Simulation summary

Task: estimate the r²SCAN result for AlYSc2N4 (space group P3m1, no. 156).
Answer: crystal density 3.902 g/cm^3, mean nearest-neighbour (NN) spacing 2.057 Å, lattice constant a 3.631 Å, length of lattice vector c 9.759 Å and average of the 4 shortest interatomic distances from the Y site 2.215 Å

Task: estimate the HSE result for SnAlLiS4 (space group I-4, no. 82).
Answer: crystal density 2.833 g/cm^3, mean nearest-neighbour (NN) spacing 2.307 Å, lattice constant a 5.713 Å, length of lattice vector c 10.09 Å and average of the 4 shortest interatomic distances from the Li site 2.470 Å